At the r2SCAN meta-GGA level, NbW$_{4}$ (R-3m) shows a shear modulus G of 133 GPa and a Young's modulus E of 347 GPa.
At the r²SCAN+rVV10 level, Nb$_{3}$W (Fm-3m) shows a shear modulus G of 40 GPa and a Young's modulus E of 112 GPa.
At the r2SCAN meta-GGA level, Pd$_{8}$Ga$_{2}$Te (C2/m) shows a shear modulus G of 32 GPa and a Young's modulus E of 88 GPa.
At the r²SCAN+U level, Sr$_{16}$AgCo$_{7}$Te$_{8}$O$_{48}$ (P-1) shows a shear modulus G of 53 GPa and a Young's modulus E of 140 GPa.
According to r2SCAN meta-GGA, Mn3Sn2 (Pnma) has a shear modulus G of 54 GPa and a Young's modulus E of 127 GPa.
According to r2SCAN meta-GGA, TiNbGa (P6$_{3}$/mmc) has a shear modulus G of 87 GPa and a Young's modulus E of 220 GPa.
According to r2SCAN meta-GGA, Cu2InAlSe4 (I-4) has a shear modulus G of 27 GPa and a Young's modulus E of 71 GPa.
According to r2SCAN meta-GGA, Sr$_{2}$CoSi$_{2}$O$_{7}$ (P-42$_{1}$m) has a shear modulus G of 42 GPa and a Young's modulus E of 110 GPa.
According to r²SCAN+rVV10, wurtsalt ZnZrN2 (P3m1) has a shear modulus G of 89 GPa and a Young's modulus E of 231 GPa.
At the r²SCAN+rVV10 level, GaHf$_{3}$N$_{2}$ (P6$_{3}$/mmc) shows a shear modulus G of 133 GPa and a Young's modulus E of 327 GPa.
At the r²SCAN+rVV10 level, Ag$_{2}$HgSiSe$_{2}$S$_{2}$ (C2) shows a shear modulus G of 12 GPa and a Young's modulus E of 34 GPa.
At the r²SCAN+rVV10 level, cubic dititanium carbide shows a shear modulus G of 82 GPa and a Young's modulus E of 208 GPa.
At the r²SCAN+U+rVV10 level, orthorhombic chromium orthovanadate (Cmcm) shows a shear modulus G of 63 GPa and a Young's modulus E of 159 GPa.
According to r2SCAN meta-GGA, TaNb$_{2}$C$_{2}$ (R-3m) has a shear modulus G of 147 GPa and a Young's modulus E of 373 GPa.
At the r2SCAN meta-GGA level, HgInGaO4 (Imma) shows a shear modulus G of 48 GPa and a Young's modulus E of 131 GPa.
According to r²SCAN+rVV10, Na$_{2}$Lu$_{2}$B$_{2}$TeO$_{10}$ (P2$_{1}$/c) has a shear modulus G of 52 GPa and a Young's modulus E of 136 GPa.